Cu3TiS4 (space group P-43m, #215) | r2SCAN+rVV10 | average volume per atom 19.6 Å³/atom
ScI2Cl (space group C2/m, #12) | HSE06 | computed minimum direct band gap 3.07 eV
Hg2Pt3O8 (space group P6_3/mmc, #194), temperature: 300 | Boltzmann equation in PET-MAD, on a structure that the potential relaxed and DFT didn't | κC/(κP + κC) at 300 K (phonon BTE, ML potential) 8 % | relative weight of the four-phonon channel in the scattering of phonons that carry heat, from MLIP-based Boltzmann transport at 300 K 7 % | thermal-conductivity-weighted median phonon mean free path at 300 K from the BTE with a machine-learning interatomic potential 11.9 nm
LiBO2 (space group I-42d, #122) | DD-RSH-CAM | computed DD-RSH-CAM direct–fundamental gap difference Eg,dir − Eg 0.05 eV
ZrSb (space group Cmcm, #63) | r2SCAN+rVV10 | net transport spin polarization along the majority-spin direction 0.0 % | root-mean-square Fermi speed ⟨v_F²⟩^(1/2) 2.39 10⁵ m/s | lowest intraband plasma frequency over all polarization directions 1.96 eV | ρ0λ 30.9 10⁻¹⁶ Ω m² | minimum ρλ over the transport axes 29.7 10⁻¹⁶ Ω m² | (ρλ)_max (worst axis) 33.2 10⁻¹⁶ Ω m²
B2P2O7F2 (space group C2, #5), gap: G0W0 | the Bethe-Salpeter equation (on r2SCAN's bands, from G0W0's gap) | computed optical gap (first bright exciton, based on the G₀W₀ band gap) 9.80 eV
CeNCl (space group P4/nmm, #129) | HSE06 | computed Eg 2.47 eV
KCa2YO4 (space group Cm, #8) | r2SCAN+rVV10 | volumetric mass density 3.88 g/cm^3 | cohesion energy 5.76 eV atom⁻¹